Computed values

When the (101) MoCuAl4 surface (P4/mmm) (film 6.7 angstroms in thickness) is calculated with HISS (remark: doubtful: the cells may differ in a second way, such as a distortion that only some of them made, so their differences needn't come from the stated change), the work function is 4.3 eV.